{"formula": "β-Fe2O(PO4)", "sg": "I4_1/amd, no. 141", "case": "(101)-oriented surface, outermost layer a half layer of O, subsurface 3 O and, on the other side, outermost layer a half layer of O, subsurface O and 3 Fe", "xc": "r2SCAN", "average surface energy [J m⁻²]": 1.48, "azimuthally averaged mean surface stress (tensile > 0) [N/m]": 1.4}
{"formula": "monoclinic Cu2Ga2TeS3", "sg": "C2, no. 5", "case": "(20-1)-oriented surface, outermost layer Cu, subsurface S and, on the other side, outermost layer S, subsurface Ga", "xc": "r2SCAN", "average surface energy [J m⁻²]": 0.44, "azimuthally averaged mean surface stress (tensile > 0) [N/m]": -0.3}
{"formula": "monoclinic SmEr3S6", "sg": "P2_1/m, no. 11", "case": "(100)-oriented surface, outermost layer S, subsurface Er", "xc": "r2SCAN", "average surface energy [J m⁻²]": 0.85, "azimuthally averaged mean surface stress (tensile > 0) [N/m]": 0.2}
{"formula": "orthorhombic Nd3ReO7", "sg": "Cmcm, no. 63", "case": "(110)-oriented surface, outermost layer O, subsurface O and Nd and, on the other side, outermost layer 2 O, subsurface O", "xc": "r2SCAN", "average surface energy [J m⁻²]": 1.08, "azimuthally averaged mean surface stress (tensile > 0) [N/m]": 0.2}
{"formula": "PtS", "sg": "P42/m", "case": "(001) surface, ending in Pt over 2 S and, on the other side, ending in 2 S over 3 Pt", "xc": "r2SCAN", "average surface energy [J m⁻²]": 1.48, "azimuthally averaged mean surface stress (tensile > 0) [N/m]": 0.9}
{"formula": "Ga7AlAs8", "sg": "F-43m", "case": "(110) surface, ending in Ga4As4 over Ga3AlAs4 and, on the other side, ending in Ga3AlAs4 over Ga4As4", "xc": "r2SCAN", "average surface energy [J m⁻²]": 0.74, "azimuthally averaged mean surface stress (tensile > 0) [N/m]": 0.5}
{"formula": "tetragonal Ba2Zn3As2O2", "sg": "I4/mmm, no. 139", "case": "(103)-oriented surface, outermost layer BaZn, subsurface As and, on the other side, outermost layer ZnO, subsurface BaZn", "xc": "r2SCAN", "average surface energy [J m⁻²]": 0.68, "azimuthally averaged mean surface stress (tensile > 0) [N/m]": 1.1}
{"formula": "SrIn4", "sg": "I4/mmm", "case": "(001) surface, ending in Sr over In and, on the other side, ending in In over 2 In", "xc": "r2SCAN", "average surface energy [J m⁻²]": 0.66, "azimuthally averaged mean surface stress (tensile > 0) [N/m]": 0.9}
{"formula": "Pr5Ni6In11", "sg": "Cmmm", "case": "(010) surface, ending in 2 Ni over 2 In and, on the other side, ending in Ni over PrIn5", "xc": "r2SCAN", "average surface energy [J m⁻²]": 1.14, "azimuthally averaged mean surface stress (tensile > 0) [N/m]": 1.0}
{"formula": "tetragonal Sr5Cu2O8", "sg": "I4/mmm, no. 139", "case": "(100)-oriented surface, outermost layer Sr2O2, subsurface Sr2O2 and, on the other side, outermost layer SrCu2O4, subsurface Sr2O2", "xc": "r2SCAN", "average surface energy [J m⁻²]": 1.18, "position of filled surface states above the valence band edge [eV]": 0.42, "unoccupied surface-state depth (Ec − Ess) [eV]": 0.27, "azimuthally averaged mean surface stress (tensile > 0) [N/m]": 1.0}
{"formula": "Ti2Co2Ir2GaAl", "sg": "P-4m2", "case": "(100) surface, ending in TiCoIrAl over TiCoIrGa and, on the other side, ending in TiCoIrGa over TiCoIrAl", "xc": "r2SCAN", "average surface energy [J m⁻²]": 2.31, "azimuthally averaged mean surface stress (tensile > 0) [N/m]": 3.3}
{"formula": "triclinic BaV8O16", "sg": "P-1, no. 2", "case": "(010)-oriented surface, outermost layer Ba, subsurface 2 O and, on the other side, outermost layer 2 O, subsurface 2 V", "xc": "r2SCAN", "average surface energy [J m⁻²]": 0.89, "azimuthally averaged mean surface stress (tensile > 0) [N/m]": -0.3}
{"formula": "cubic PdGa", "sg": "P2_13, no. 198", "case": "(111)-oriented surface, outermost layer a half layer of Ga, subsurface Pd and, on the other side, outermost layer a half layer of Ga, subsurface 3 Pd", "xc": "r2SCAN", "average surface energy [J m⁻²]": 1.38, "azimuthally averaged mean surface stress (tensile > 0) [N/m]": 0.9}
{"formula": "A15 Cr3Ir", "case": "(100)-oriented surface, outermost layer Cr2Ir, subsurface Cr and, on the other side, outermost layer Cr, subsurface Cr2Ir", "xc": "r2SCAN", "average surface energy [J m⁻²]": 2.49, "azimuthally averaged mean surface stress (tensile > 0) [N/m]": -0.4}
{"formula": "rhombohedral Nb2Be17", "sg": "R-3m, no. 166", "case": "(01-12)-oriented surface, outermost layer 3 Be, subsurface 3 Be and NbBe3 and, on the other side, outermost layer 3 Be, subsurface NbBe3", "xc": "r2SCAN", "average surface energy [J m⁻²]": 2.80, "azimuthally averaged mean surface stress (tensile > 0) [N/m]": 1.3}
{"formula": "Mg3W2Al18", "sg": "Fd-3m", "case": "(110) surface, ending in 3 Al over 2 Al and, on the other side, ending in Mg2WAl4 over 3 Al", "xc": "r2SCAN", "average surface energy [J m⁻²]": 1.30, "azimuthally averaged mean surface stress (tensile > 0) [N/m]": 1.5}
{"formula": "cubic bismuth(III) carbonate", "sg": "I2_13, no. 199", "case": "(111)-oriented surface, outermost layer 3 O, subsurface 3 O and 3 O and, on the other side, outermost layer 3 O, subsurface 3 O and BiC3O3", "xc": "r2SCAN", "average surface energy [J m⁻²]": 0.35, "position of filled surface states above the valence band edge [eV]": 0.27, "unoccupied surface-state depth (Ec − Ess) [eV]": 0.17, "azimuthally averaged mean surface stress (tensile > 0) [N/m]": 0.5}
{"formula": "triclinic Ba3SrMo4O16", "sg": "P1, no. 1", "case": "(01-1)-oriented surface, outermost layer 2 Ba, subsurface 2 O and, on the other side, outermost layer BaSr, subsurface 2 O", "xc": "r2SCAN", "average surface energy [J m⁻²]": 0.55, "azimuthally averaged mean surface stress (tensile > 0) [N/m]": 0.1}
{"formula": "trigonal Sr2Ni3CuSi2", "sg": "P3m1, no. 156", "case": "(10-10)-oriented surface, outermost layer a half layer of SrNi2, subsurface SrNiCu and, on the other side, outermost layer a half layer of SrNi2, subsurface 2 Si", "xc": "r2SCAN", "average surface energy [J m⁻²]": 1.50, "azimuthally averaged mean surface stress (tensile > 0) [N/m]": 0.6}
{"formula": "Co2FeSi", "sg": "Fm-3m", "case": "(111) surface, ending in Co over Si and, on the other side, ending in Fe over Co", "xc": "r2SCAN", "average surface energy [J m⁻²]": 2.68, "azimuthally averaged mean surface stress (tensile > 0) [N/m]": 3.5}
{"formula": "hexagonal Zr2InN", "sg": "P6_3/mmc, no. 194", "case": "(10-11)-oriented surface, outermost layer N, subsurface In and, on the other side, outermost layer In, subsurface Zr", "xc": "r2SCAN", "average surface energy [J m⁻²]": 1.59, "azimuthally averaged mean surface stress (tensile > 0) [N/m]": 1.0}
{"formula": "tetragonal SrPtGe3", "sg": "I4mm, no. 107", "case": "(101)-oriented surface, outermost layer Sr, subsurface Ge and, on the other side, outermost layer Ge, subsurface Ge and Pt", "xc": "r2SCAN", "average surface energy [J m⁻²]": 0.92, "azimuthally averaged mean surface stress (tensile > 0) [N/m]": 1.3}
{"formula": "half-Heusler HfRuSb", "case": "(111)-oriented surface, outermost layer Sb, subsurface Ru and, on the other side, outermost layer Hf, subsurface Ru", "xc": "r2SCAN", "average surface energy [J m⁻²]": 1.49, "azimuthally averaged mean surface stress (tensile > 0) [N/m]": 0.7}
{"formula": "hexagonal HfPtAl", "sg": "P-62m, no. 189", "case": "(11-21)-oriented surface, outermost layer 2 Pt, subsurface 2 Hf and, on the other side, outermost layer PtAl, subsurface Hf", "xc": "r2SCAN", "average surface energy [J m⁻²]": 1.84, "azimuthally averaged mean surface stress (tensile > 0) [N/m]": 1.8}